alpha-quartz germanium dioxide, Si_Ge center, charge 0, C2 symmetry, local vibrational mode: the 5th highest of 10, in a phonon gap; r²SCAN (remark: its lab check passed, but had no case like this); isotope shift of the harmonic wavenumber (³⁰Si in place of ²⁸Si at the defect's Si) -7.7 cm-1
CuAu-I ordered InGaAs2 [P-4m2], Be on Ga's site next to Si on In's site, In and Ga in alternate (001) planes (the real alloy is mostly random), charge 0, C1 symmetry, local vibrational mode: the 6th highest of 6; r²SCAN; isotope shift of the harmonic wavenumber (³⁰Si in place of ²⁸Si at the defect's Si) -8.3 cm-1
magnesium oxide, (B_Mg + V_Mg) complex, charge -1, Cs symmetry, local vibrational mode: the highest of 4; r²SCAN (remark: its lab check passed, but had no case like this); isotope shift of the harmonic wavenumber (¹⁰B in place of ¹¹B at the defect's B) 46.6 cm-1
indium phosphide, (Be_In + N_P) complex, charge +2, Cs symmetry, local vibrational mode: the 8th highest of 9 found about its light atoms, in a phonon gap; r²SCAN (remark: its lab check passed, but had no case like this); isotope shift of the harmonic wavenumber (¹⁵N in place of ¹⁴N at the defect's N) -1.3 cm-1
ferroelectric orthorhombic hafnium oxide, (Si_Hf + O_i) complex, charge +2, at a 3-fold site of O, C1 symmetry, local vibrational mode: the highest of 4, an asymmetric O-O-Si stretch; r²SCAN (remark: its lab check passed, but had no case like this); isotope shift of the harmonic wavenumber (³⁰Si in place of ²⁸Si at the defect's Si) -2.3 cm-1; isotope shift of the harmonic wavenumber (¹⁸O in place of ¹⁶O at both of the defect's O) -29.3 cm-1; isotope shift of the harmonic wavenumber (¹⁸O in place of ¹⁶O at an O 1.46 Å from the defect's O) -15.8 cm-1
4H-SiC [P63mc], Be on Si's site next to interstitial O, 4H polytype, charge -1, Cs symmetry, local vibrational mode: the highest of 4, mainly a stretch of C-O; r²SCAN; isotope shift of the harmonic wavenumber (¹⁸O in place of ¹⁶O at the defect's O) -28.3 cm-1; isotope shift of the harmonic wavenumber (¹³C in place of ¹²C at a C 1.36 Å from the defect's O) -28.7 cm-1
β-Ga2O3 [C2/m], interstitial Li, charge +1, Cs symmetry, local vibrational mode: the only one, mainly a stretch of O-Li; r²SCAN (remark: its lab check passed, but had no case like this); isotope shift of the harmonic wavenumber (⁶Li in place of ⁷Li at the defect's Li) 55.7 cm-1; isotope shift of the harmonic wavenumber (¹⁸O in place of ¹⁶O at an O 1.74 Å from the defect's Li) -6.6 cm-1
gallium nitride, (P_N + N_i) complex, charge 0, Cs symmetry, local vibrational mode: the 2nd highest of 4; r²SCAN; isotope shift of the harmonic wavenumber (¹⁵N in place of ¹⁴N at the defect's N) -13.5 cm-1